diffusion of the O interstitial or interstitialcy along the (10-12) twin boundary in WC-type TaN by RPBE (remark: not checked against measurements) -> segregation energy from the same defect in bulk TaN (negative if bound) -3.02 eV